First-principles data

Calculations on intermetallic SrYTl2 in Fm-3m with isotropic Eliashberg theory in PBEsol yield an isotropic Eliashberg T_c of 0.6 K. With r²SCAN, we obtain for LiAlW2N4 (lithium aluminum tungsten nitride) in P-3m1 a ΔH_f of -0.91 eV per atom.